{"formula": "tetragonal Ni2O(SO4)", "sg": "I4_1/amd", "xc": "HSE06", "calculated minimum direct band gap [eV]": 4.37, "mass per unit volume [g/cc]": 4.36, "energy relative to competing phases [meV atom⁻¹]": 63}
{"formula": "tetragonal Cr2Mn3H5 (110) surface", "sg": "I4/mmm", "xc": "r2SCAN", "vacuum work function [eV]": 4.21}